First-principles data

With LAK + Landauer transport, we obtain for the bcc W Σ3 (111)[1-10] symmetric tilt GB with N at the boundary (interstitial, 5.75 solute atoms/nm²) (remark: the same calculation in r2SCAN missed its lab check on pure metals' clean boundaries; the functionals differ widely on the added resistance; may not be converged) an additional specific resistance due to the solute of 0.52 fΩ m², an AR of 2.19 fΩ m², a ⟨R⟩, average electron reflection probability of 61.8 % and a Landauer conductance per unit area of 0.2817 ×10¹⁵ S/m².